{"formula": "hexagonal BaNbS3", "sg": "No. 194", "xc": "r2SCAN meta-GGA", "atomic volume [A^3/atom]": 23.7}
{"formula": "Hf3TiO8", "sg": "I-42m", "xc": "DFT (PBEsol)", "atomic volume [A^3/atom]": 10.8}